First-principles data

Task: estimate the r2SCAN result for the Si_Ga defect in La4GaSn3 in Pmm2, orthorhombic (1 out of 4).
Answer: density of states within about 0.4 eV of the Fermi energy 0.760 states/eV per atom

Q: What does LDA give for the V_Al^× defect (next to 6 Al and 8 Co) in IrCo4Al5 in Cmmm, orthorhombic (supercell of 40 atoms)?
A: The density of states within about 0.4 eV of the Fermi energy is 0.391 states/eV per atom.

Q: What does vdW-DF2 give for ordered Sr4.5Ca0.5Si3 in C2/m, monoclinic?
A: The density of states within about 0.4 eV of the Fermi energy is 0.553 states/eV per atom.

Task: estimate the MS1 result for the Ta_Nb defect (next to 6 C) in Nb2W4C3N3 in P3m1, trigonal (x_Ta = 16.7%).
Answer: density of states within about 0.4 eV of the Fermi energy 0.252 states/eV per atom

Q: What does HSE06 give for the W_Sc defect in CrB-type scandium monosilicide (1 out of 14)?
A: The density of states within about 0.4 eV of the Fermi energy is 0.386 states/eV per atom.

Task: estimate the r2SCAN result for a neutral Ni vacancy in MoCo2Ni in I4/mmm (32-atom cell).
Answer: density of states within about 0.4 eV of the Fermi energy 1.097 states/eV per atom

Task: estimate the N12 result for Hf2WAl3 in R-3m, rhombohedral.
Answer: density of states within about 0.4 eV of the Fermi energy 0.628 states/eV per atom

Q: What does r²SCAN+D3(BJ) give for a neutral Cu interstitial in TaSn3S8 in P2/m (24-atom cell)?
A: The density of states within about 0.4 eV of the Fermi energy is 0.201 states/eV per atom.